initially bare W(110), after adding 14.2 F per nm², one impact of a neutral 15 eV Ar atom, incident along the normal, on a line that passes 1.68 Å from F 1.6 Å above the top and 1.37 Å from F 1.3 Å above the top, slab at 0 K / r2SCAN molecular dynamics (remark: not checked against measurements; one trajectory, not a mean) / number of broken bonds remaining in the slab: 0.00